First-principles data

| formula | symmetry | method | remark | energy of mixing from SrRuIrO6 and BaRuIrO6 in the P312 structure [meV/atom] |
|---|---|---|---|---|
| BaSrRu2Ir2O12 | C2 | BEEF-vdW | doubtful: it includes the strain energy of another functional's geometry | 4.301 |